{"compound": "Sc4CSe2S", "space_group": "I-4m2", "method": "r2SCAN", "ρ [g/cc]": 4.401, "average nearest-neighbor distance [Å]": 2.447, "a-axis length [Å]": 5.235, "unit-cell edge length c [Å]": 10.52, "avg. distance from S to its 6 NNs [Å]": 2.625, "avg. distance from Se to its 6 NNs [Å]": 2.715}
{"compound": "Ta2NbMo9", "space_group": "Immm", "method": "r2SCAN", "ρ [g/cc]": 11.32, "average nearest-neighbor distance [Å]": 2.752, "a-axis length [Å]": 4.500, "unit-cell edge length b [Å]": 6.368, "unit-cell edge length c [Å]": 13.50, "avg. distance from Nb to its 8 NNs [Å]": 2.753}
{"compound": "BaPb3Ca4Te8", "space_group": "I4/mmm", "method": "HSE06", "ρ [g/cc]": 5.772, "average nearest-neighbor distance [Å]": 3.236, "a-axis length [Å]": 9.241, "unit-cell edge length c [Å]": 13.07, "avg. distance from Ba to its 6 NNs [Å]": 3.350, "avg. distance from Pb to its 6 NNs [Å]": 3.240}
{"compound": "In3GaTe2Se2", "space_group": "Pm", "method": "r2SCAN+D3(BJ)", "ρ [g/cc]": 5.450, "average nearest-neighbor distance [Å]": 2.652, "a-axis length [Å]": 7.069, "unit-cell edge length b [Å]": 4.116, "unit-cell edge length c [Å]": 17.41, "lattice angle β of the conventional cell [deg]": 95.71}
{"compound": "Mg5Se2S2Te", "space_group": "Cm", "method": "HSE06", "ρ [g/cc]": 3.847, "average nearest-neighbor distance [Å]": 2.601, "a-axis length [Å]": 12.16, "unit-cell edge length b [Å]": 5.483, "unit-cell edge length c [Å]": 8.610, "lattice angle β of the conventional cell [deg]": 134.9}
{"compound": "Hf2Ti2MoIr3", "space_group": "F222", "method": "r2SCAN", "ρ [g/cc]": 14.42, "average nearest-neighbor distance [Å]": 2.757, "avg. distance from Ti to its 14 NNs [Å]": 2.944, "avg. distance from Hf to its 14 NNs [Å]": 2.944}
{"compound": "scheelite-type LuVO4", "space_group": "I41/a", "method": "PBEsol", "ρ [g/cc]": 7.138, "average nearest-neighbor distance [Å]": 1.822, "a-axis length [Å]": 4.963, "unit-cell edge length c [Å]": 10.95, "avg. distance from V to its 4 NNs [Å]": 1.728, "experiment": "LuVO4 (zircon type, I41/amd): density 6.23 g/cm³"}
{"compound": "Sr2YScAu4Zn4", "space_group": "C2/m", "method": "PBEsol", "ρ [g/cc]": 8.714, "average nearest-neighbor distance [Å]": 2.775, "a-axis length [Å]": 16.67, "unit-cell edge length b [Å]": 4.493, "unit-cell edge length c [Å]": 7.817, "lattice angle β of the conventional cell [deg]": 117.8}
{"compound": "Y3Cu4SiGe3", "space_group": "Imm2", "method": "r2SCAN", "ρ [g/cc]": 6.678, "average nearest-neighbor distance [Å]": 2.591, "a-axis length [Å]": 4.181, "unit-cell edge length b [Å]": 13.82, "unit-cell edge length c [Å]": 6.599, "avg. distance from Si to its 3 NNs [Å]": 2.418}
{"compound": "Ba2InSe4", "space_group": "P21/m", "method": "r2SCAN", "ρ [g/cc]": 5.245, "average nearest-neighbor distance [Å]": 2.784, "a-axis length [Å]": 7.819, "unit-cell edge length b [Å]": 6.329, "unit-cell edge length c [Å]": 9.481, "lattice angle β of the conventional cell [deg]": 107.9}
{"compound": "Ca4Bi4O8IBrCl2", "space_group": "Cm", "method": "HSE06", "ρ [g/cc]": 5.764, "average nearest-neighbor distance [Å]": 2.422, "a-axis length [Å]": 11.37, "unit-cell edge length b [Å]": 11.16, "unit-cell edge length c [Å]": 6.762, "lattice angle β of the conventional cell [deg]": 109.6}
{"compound": "CuCdHgAlSe4", "space_group": "I-4", "method": "r2SCAN", "ρ [g/cc]": 5.942, "average nearest-neighbor distance [Å]": 2.474, "a-axis length [Å]": 5.899, "unit-cell edge length c [Å]": 11.56, "avg. distance from Hg to its 4 NNs [Å]": 2.697, "avg. distance from Cd to its 4 NNs [Å]": 2.656}
{"compound": "HfZr3Ta2W2Si4", "space_group": "Pm", "method": "r2SCAN", "ρ [g/cc]": 10.38, "average nearest-neighbor distance [Å]": 2.623, "a-axis length [Å]": 6.969, "unit-cell edge length b [Å]": 3.563, "unit-cell edge length c [Å]": 8.338, "lattice angle β of the conventional cell [deg]": 90.01}
{"compound": "Cu8Li5Zn", "space_group": "C2/m", "method": "r2SCAN", "ρ [g/cc]": 5.982, "average nearest-neighbor distance [Å]": 2.496, "a-axis length [Å]": 4.531, "unit-cell edge length b [Å]": 17.82, "unit-cell edge length c [Å]": 4.533, "lattice angle β of the conventional cell [deg]": 112.6}
{"compound": "Ti2Ta2CoRu3Al8", "space_group": "Fmm2", "method": "r2SCAN", "ρ [g/cc]": 6.970, "average nearest-neighbor distance [Å]": 2.642, "a-axis length [Å]": 7.998, "unit-cell edge length b [Å]": 8.030, "unit-cell edge length c [Å]": 15.37, "avg. distance from Co to its 12 NNs [Å]": 2.668}
{"compound": "Sn11Si", "space_group": "C2", "method": "HSE06", "ρ [g/cc]": 6.234, "average nearest-neighbor distance [Å]": 2.769, "a-axis length [Å]": 9.500, "unit-cell edge length b [Å]": 9.437, "unit-cell edge length c [Å]": 7.929, "lattice angle β of the conventional cell [deg]": 91.40}
{"compound": "Al4Si2SeS", "space_group": "I-4", "method": "HSE06", "ρ [g/cc]": 2.544, "average nearest-neighbor distance [Å]": 2.423, "a-axis length [Å]": 5.618, "unit-cell edge length c [Å]": 11.38, "avg. distance from S to its 4 NNs [Å]": 2.436, "avg. distance from Se to its 4 NNs [Å]": 2.526}
{"compound": "La2CrNiO6", "space_group": "R-3", "method": "r2SCAN", "ρ [g/cc]": 6.913, "average nearest-neighbor distance [Å]": 2.032, "a-axis length [Å]": 5.528, "unit-cell edge length c [Å]": 13.19, "avg. distance from Ni to its 6 NNs [Å]": 2.014, "avg. distance from Cr to its 6 NNs [Å]": 1.926}
{"compound": "Sc2CuNi5Ge", "space_group": "Cm", "method": "r2SCAN", "ρ [g/cc]": 7.157, "average nearest-neighbor distance [Å]": 2.410, "a-axis length [Å]": 8.571, "unit-cell edge length b [Å]": 5.114, "unit-cell edge length c [Å]": 5.637, "lattice angle β of the conventional cell [deg]": 102.6}
{"compound": "Sc3TiCo16Au4", "space_group": "P-43m", "method": "r2SCAN", "remark": "doubtful", "ρ [g/cc]": 10.05, "average nearest-neighbor distance [Å]": 2.522, "a-axis length [Å]": 6.811, "avg. distance from Ti to its 16 NNs [Å]": 2.821, "avg. distance from Sc to its 16 NNs [Å]": 2.866}
{"compound": "Ti8AlGa5", "space_group": "C2/m", "method": "r2SCAN", "ρ [g/cc]": 5.751, "average nearest-neighbor distance [Å]": 2.547, "a-axis length [Å]": 10.18, "unit-cell edge length b [Å]": 9.748, "unit-cell edge length c [Å]": 5.093, "lattice angle β of the conventional cell [deg]": 119.9}
{"compound": "Ni5Cu2Au2", "space_group": "Immm", "method": "PBEsol", "ρ [g/cc]": 12.43, "average nearest-neighbor distance [Å]": 2.485, "a-axis length [Å]": 3.602, "unit-cell edge length b [Å]": 7.729, "unit-cell edge length c [Å]": 7.819, "avg. distance from Cu to its 12 NNs [Å]": 2.599}
{"compound": "Sn2GeBr6", "space_group": "P-31m", "method": "r2SCAN+rVV10", "ρ [g/cc]": 4.503, "average nearest-neighbor distance [Å]": 2.865, "a-axis length [Å]": 7.269, "unit-cell edge length c [Å]": 6.362, "avg. distance from Sn to its 6 NNs [Å]": 2.988}
{"compound": "HfTaMnAu9", "space_group": "I4/mmm", "method": "r2SCAN", "ρ [g/cc]": 16.99, "average nearest-neighbor distance [Å]": 2.910, "a-axis length [Å]": 5.871, "unit-cell edge length c [Å]": 24.80, "avg. distance from Hf to its 12 NNs [Å]": 2.936, "avg. distance from Ta to its 12 NNs [Å]": 2.932}